Simulation summary

- Zr2GeO6 [Immm]: rigid-ion Morse (force field) (remark: without LO-TO splitting) ω_max(Γ) 886 cm⁻¹
- Ba2 La1 O6 Ru1 [R-3], P = 10 GPa: PBE net magnetic moment μ 0.3 Bohr magnetons per atom
- 1T-palladium diselenide, P = 3 GPa: PBEsol mean density of states in a window of roughly ±0.2 eV centred on EF 0.428 states/eV per atom
- ZrSi6C7 [I-4m2]: PBE atomic volume 11 Å³/atom
- aluminum phosphate [I-4], -2.25% equibiaxial strain in (001), other strain components zero: GLLB-SC (remark: doubtful) mh* (harmonic average over directions) 6.070 mₑ
- tetrairon nitride [R-3m]: LDA (remark: doubtful: it includes the strain energy of another functional's geometry) E_f -0.1 eV per atom; vs measured: Fe4N (Pm-3m): formation enthalpy -2.55 kcal/mol (298 K)
- B1 C1 Gd3 Ni7 [P63/mmc]: PBE+U calculated band gap on the k-point mesh, which may exceed the true gap (0 if below 0.1 eV) 0.00 eV
- Bi2 Sb2 Se3 Te3 [Cm], P = 4.5 GPa: HSE03 calculated VBM–CBM gap 0.3 eV